First-principles data

Compound; Symmetry; Theory; Result
Ca3Au2Pb3; P-62m; r²SCAN; resistivity times mean free path along worst axis 24.4 ×10⁻¹⁶ Ω m²
C₆H₁₆BrN; P2₁; r2SCAN+rVV10; bulk modulus 11 GPa
Pt₂GaBi; P2₁/m; r²SCAN; "unscreened plasma energy of free electrons 5.45 eV; least unscreened plasma energy over polarisations 4.42 eV; lowest plasmon 13.14 eV; plasmonic quality −ε1/ε2 at 633 nm 0.55; sunlight absorbed by an opaque piece 34 %; daylight through a 10 nm film 25 %"
lutetium disilicate; P1̄; r²SCAN; mean electron effective mass 0.49 m_e
RaNp(PO₄)₂; C2/c; r²SCAN; volume 14 Å³/atom
BaRhSbO₆; P312; r²SCAN; "elastic constant (C11) 197 GPa; elastic constant (C12) 105 GPa; elastic constant (C13) 52.9 GPa; elastic constant (C33) 103 GPa; elastic constant (C44) 32.6 GPa; elastic constant (C15) 15.6 GPa"
YTa2Fe2; I4/mmm; r²SCAN; "field gradient Vzz (Fe) -0.52 ×10²¹ V/m²; field gradient's asymmetry (Fe) 0.00"
C8H24InPSi2; P-1; r2SCAN+rVV10; "mean Bader basin volume (In) 21.3 Å³; mean Bader basin volume (Si) 5.3 Å³; mean Bader basin volume (C) 14.2 Å³; mean Bader basin volume (P) 30.9 Å³; mean Bader basin volume (H) 7.2 Å³"
Sr₂Au₆Al; Fm3̄m; r²SCAN; "mean Bader basin volume (Sr) 17.8 Å³; mean Bader basin volume (Au) 26.4 Å³; mean Bader basin volume (Al) 6.1 Å³"
LaAgSbF; P4/nmm; r²SCAN; formation energy -2.0 eV/atom
Li₄In₃RhO₈; R3̄m; r²SCAN; volume 10 Å³/atom
Hf₄NbIr₃; I4/mmm; r²SCAN; "quadrupole coupling size (Nb) 15.5 MHz; highest NQR line (Nb) 2.58 MHz"
Ni4Cu4Zn; I4/mmm; r²SCAN; "mean Bader basin volume (Ni) 11.1 Å³; mean Bader basin volume (Cu) 11.1 Å³; mean Bader basin volume (Zn) 11.0 Å³"
Rb₅KH₆; C2/m; r2SCAN+rVV10 shifted to the HSE06 gap; "onset of direct absorption at 1 per μm 3.97 eV; calculated onset above band gap 0.00 eV; onset of direct absorption at 10 per μm 4.15 eV; direct absorption at 589 nm 0.00 per μm; efficiency of an ideal solar cell 0.5 μm thick by direct absorption 0.0 %"
Y₂PtAl; P2₁/m; r²SCAN; volume 23 Å³/atom
AgIn(SO₄)₂; R3̄; r²SCAN; "shear modulus 24.4 GPa; Young's modulus 61.9 GPa; Poisson ratio 0.27; density 4.67 g/cm³; hydrostatic bulk modulus 40.5 GPa; universal anisotropy index 0.75"